First-principles data

At the r2SCAN on HSE06 geometries level, the Ag_{Si} defect in β-Si3N4 (defect charge +1, total spin 2, approximate point group Cs) (remark: the ground state is unsure) shows an integrated spin density summed over all Ag sites of 0.66 electrons, an integrated spin density summed over all N sites of 3.32 electrons and an integrated spin density summed over all Si sites of 0.03 electrons.